DFT results

The band of the wag of SiH2 bonded to two Ge (one mode per cell) at the reacting site before the step SiH2* → Si* + H2(g) (bridging the two atoms of one dimer (Ge and Ge)) on otherwise H-covered Si(001)-2×1, with its top layer of Ge (2.4 nm² cell) was studied in r²SCAN+rVV10, where its harmonic wavenumber equals 605 cm-1 and its harmonic wavenumber with D in place of H equals 449 cm-1.
Within r²SCAN+rVV10, the band of the Si-O stretch of OH bonded to Si (the higher in wavenumber of 2 such; 3 modes per cell) at the reacting site before the step O-H* + HfCl4 → O-HfCl3* + HCl on hydroxylated α-quartz SiO2(10-10) with 7.6 vicinal Si–OH per nm² (1.3 nm² cell) (remark: such values missed their lab check in r2SCAN+rVV10) is found to have a harmonic wavenumber (intensity-weighted mean) of 977 cm-1 and a harmonic wavenumber with D in place of H of 974 cm-1.